WSe2, recoil event initiated on the selenium sublattice, 2H phase, W coordination 3, 150 atoms, 0 K, r2SCAN+rVV10 a and c, Miller-Bravais recoil direction [-1 0.04 0.96 0.42], 4° from the nearest bond, impact parameter 0.2 Å relative to the W atom 2.5 Å ahead by r²SCAN molecular dynamics (remark: not checked against measurements; from the kinematics of one head-on collision with a free atom) -> kinematic threshold energy Eth of incident Xe ions for any lasting lattice damage 36.5 eV, threshold electron energy for any lasting knock-on damage 721 keV
InGaZnO4, recoiling O atom, layered, Ga/Zn-ordered structure, axes b < a < c, bonded to 2 Ga and 2 Zn, 182-atom cell at 0 K, kicked along [0.39 -1 -0.17], 62° from pointing at a bonded neighbour, on a line that passes 0.5 Å from the O atom 4.2 Å ahead by r²SCAN molecular dynamics (remark: this method missed its lab check in oxides; may be off, as a trajectory didn't conserve energy well; may depend on the k-points and the cell's size; from the kinematics of one head-on collision with a free atom) -> kinematic threshold energy Eth of incident Xe ions for any lasting lattice damage 35.4 eV, threshold electron energy for any lasting knock-on damage 91.7 keV